Computed values

Q: What does ωB97M-V//ωB97X-D3(BJ) give for CHF₂⁺ formation by elimination of neutral CF₃CH₂OCF₂ from gas-phase CF₃CH₂OCF₂CHF₂⁺ (parent molecule: 1,1,2,2-tetrafluoroethyl 2,2,2-trifluoroethyl ether) (remark: not checked against measurements)?
A: The ΔE_diss(0 K) is 1.60 eV.

Q: What does ωB97M-V//ωB97X-D3(BJ) give for the gas-phase dissociation AlMe2I⁻ → AlMe2⁻ + I (remark: not checked against measurements)?
A: The ΔE_diss(0 K) is 3.33 eV.

Task: estimate the ωB97M-V//ωB97X-D3(BJ) result for the gas-phase dissociation PdCp(NH2)⁻ (rearranged) → PdCp⁻ (rearranged) + NH2 (remark: not checked against measurements).
Answer: ΔE_diss(0 K) 2.51 eV

Task: estimate the ωB97M-V//ωB97X-D3(BJ) result for the gas-phase dissociation Ru(CO)3(NCMe)⁻ → Ru(CO)3⁻ + MeCN (NCMe: acetonitrile) (remark: not checked against measurements).
Answer: ΔE_diss(0 K) 0.29 eV